Computed values

O3 adsorbed on amorphous HfO2 with 6.7 F per nm², coverage 0.84 per nm², intact
functional: r2SCAN+rVV10
remark: the gap nearly closes, so it's sensitive to the cell and method; one small patch, and a learned potential made the glass; the surface is metastable, as it has a lower form
shortest adsorbate–surface O–Hf distance: 2.34 Å
maximum adsorption-induced O–O bond length change: 0.061 Å